First-principles data

(010)-oriented monoclinic CoFe2Se4 surface [No. 12], film thickness 5.2 Å; PBEsol; surface energy 0.7 J/m2
Sr4Nb3O10 [I4/mmm]; PBEsol; density of states within about 0.4 eV of the Fermi level 0.251 states/eV per atom